Calculated properties

Within GGA-PBEsol, Al on an interfacial Si site (coincidence interface, Si-terminated CoSi2(111) / N-terminated WC-type TaN(0001)) (one solute atom per 0.86 nm², with TaN strained -2.2% and -2.2% to fit a 7:12 surface-cell match at 10.9° rotation) (remark: not checked against measurements; an idealized interface, with no sites tried inside the TaN; a lower structure may exist; the clean interface may be only metastable) is found to have a solute binding energy at the most stable site relative to a substitutional site in bulk CoSi2, negative if bound of -0.81 eV.
Cl substituting for Co at the coincidence interface of Si-terminated CoSi2(111) with bcc Ta(110) (solute replaces Co, solute–interface distance 0.4 Å, concentration 1 atom per 1.22 nm², surface meshes matched 5:8, azimuthal rotation 24.7°, epitaxial strains in Ta of 0.5% and -1.5%) was studied in r²SCAN (remark: not checked against measurements; an idealized interface, with no sites tried inside the Ta; the solute relaxes over 1 Å off that site), where its segregation energy relative to a substitutional site in bulk CoSi2 (negative = favorable segregation) equals 0.32 eV.
Mn replacing Si at the Σ3 (112)[1-10] symmetrical tilt grain boundary in C1 CoSi2 (solute concentration at the boundary of 1 atom/1.04 nm²) was studied in GGA-PBEsol (remark: not checked against measurements), where its solute binding energy at the most stable site relative to a substitutional site in bulk CoSi2, negative if bound equals -0.63 eV.
Within r²SCAN, substitutional C at a Si site of the coincidence interface joining Si-terminated CoSi2(111) to N-terminated wurtzite AlN(000-1) (solute on an Si site 2.6 Å from the interface, one per 1.10 nm², 9:13 cell match, 13.9° rotation, AlN strain 0.7% and 0.7%) (remark: not checked against measurements; an idealized interface, with no sites tried inside the AlN; may depend strongly on the coverage) is found to have a segregation energy relative to a substitutional site in bulk CoSi2 (negative = favorable segregation) of -0.47 eV.
Sn substituting for Si at the coincidence interface of Si-terminated CoSi2(111) with β-Si3N4(0001) (one solute atom per 0.49 nm², matched at 4:1 surface cells, rotated by 0°, Si3N4 strained by -1.2% and -1.2%) was studied in RPBE (remark: not checked against measurements; an idealized interface, with no sites tried inside the Si3N4; depends on the coverage, as the cell is narrow), where its solute binding energy at the most stable site relative to a substitutional site in bulk CoSi2, negative if bound equals -0.14 eV.